{"formula": "Cu2 Ga1 In1 O4", "sg": "P-6m2", "xc": "BLYP+D3(BJ)", "volume per atom [Å³/atom]": 12.8}
{"formula": "BST 50/50", "sg": "Pm", "case": "+1.2% biaxial strain in the (001) plane", "xc": "PBEsol", "average electron effective mass [m_e]": 0.72}
{"formula": "As1 Br1 W1", "sg": "P-6m2", "case": "at 1 GPa", "xc": "rev-vdW-DF2", "a [Å]": 3.137, "lattice parameter c [Å]": 13.71, "crystal density [g/cc]": 9.620, "mean nearest-neighbor separation [Å]": 2.635, "minimum first-shell distance around W [Å]": 2.606, "first-shell W bond distance (max.) [Å]": 2.664}
{"formula": "FeSi-type RuGe", "xc": "BLYP", "volume per atom [Å³/atom]": 15.9}